Computed values

diamond cubic elemental silicon in Fd-3m, substitutional Au complexed with H in an interstitial position, net spin 1 μB at charge -1 and 0 μB at charge -2 / HSE06 / mass-weighted atomic displacement between the relaxed -1 and -2 charge states 2.35 amu^½ Å / maximum displacement of any atom between the q = -1 and q = -2 geometries 0.34 angstrom
m-hafnium(IV) oxide, As substitutional on Hf, net spin 1 μB at charge 0 and 0 μB at charge -1 / DD-r2SCAN (remark: one charge is never the lowest (negative U)) / mass-weighted atomic displacement between the relaxed 0 and -1 charge states 2.37 amu^½ Å / maximum displacement of any atom between the q = 0 and q = -1 geometries 0.27 angstrom